Computed values

TiW (space group Cmmm), [010], [100] shear strain component = +2.4%; DFT (PBE) (remark: without LO-TO splitting); highest optical phonon frequency at Γ 229 cm-1
ordered Mg0.5Hg0.5S (space group R3m), +3% biaxial strain parallel to (0001), zero out-of-plane strain; PET-MAD-S 1.6 (machine-learned potential) (remark: without LO-TO splitting); highest optical phonon frequency at Γ 309 cm-1
PbFCl-type CaFCl, ε_biax = +2.4% in the (100) plane; DFT (PBE) (remark: without LO-TO splitting); highest optical phonon frequency at Γ 324 cm-1
InGaSe2 (space group R3m), -1% biaxial strain in the (0001) plane; PBE+D3(BJ) (remark: without LO-TO splitting); highest optical phonon frequency at Γ 272 cm-1